Task: estimate the a fit to the RPA's screening (on r²SCAN's bands) result for AlTh2SiN5 (Ima2).
Answer: range-separation parameter 1.44 Å⁻¹

Task: estimate the a fit to the RPA's screening (on r²SCAN's bands) result for Sn2BO3Cl (P321).
Answer: range-separation parameter 1.25 Å⁻¹